PtPd3As (C2/m) was studied in PBEsol, where its volume equals 15.7 Å³/atom.

Y-site Hf in CoRu3Y2 (R-3m, no. 166) (12.5% Hf doping) was studied in r²SCAN, where its density of states within about 0.4 eV of the Fermi level equals 0.862 states/eV per atom, its spin polarisation near the Fermi level equals -16.66 %, its net spin moment of the cell equals 3.66 μB and its largest spin moment on one atom equals 1.555 μB.

A neutral Se-on-Cd antisite in SnCdPb2Se4 (P2/m, no. 10) (32 atoms per supercell, pure elements as reference) was studied in r²SCAN (remark: doubtful), where its formation energy equals 2.21 eV.

Within r²SCAN, a neutral vacant Rh site (site 2 of 2) in ZnRh2Ir (I-4m2, no. 119) (32 atoms/cell) is found to have a mean outward shift of the defect site's first shell of neighbours of -0.027 Å and a largest shift of a host atom of 0.086 Å.

Within PBEsol, W substituting for Y in YVO4 (I41/amd) (1 in 6) (remark: doubtful: the result may have an error that comes from the set-up or the analysis) is found to have a mean distance from the doped site to its 8 nearest neighbours of 2.187 Å.

Measurements on undoped MgTi2O5 (Cmcm) find a band gap of 3.6 eV (298 K). Within HSE06, Sb substituting for Ti in karrooite (MgTi2O5) (Cmcm) (1 in 12) (remark: doubtful: a hybrid seldom loses a moment, so this one has probably kept a false state from its start) is found to have a theoretical widest gap near the Fermi level of 4.471 eV, a theoretical gap between filled and empty levels of 0.000 eV, a net spin moment of the cell of 0.000 μB and a largest spin moment on one atom of 0.001 μB.

Hf-site Ta (next to 6 N) in VHf2CN2 (P3m1, no. 156) (site fraction 1/8) was studied in r²SCAN (remark: doubtful: the cells may differ in a second way, such as a distortion that only some of them made, so their differences needn't come from the stated change), where its substitution energy equals 1.74 eV.

Within PET-MAD-S 1.6 (machine-learned potential), Sn substituting for Ga in Sc4Pd2AuGa (R-3m) (1 in 4) is found to have a substitution energy of 0.13 eV.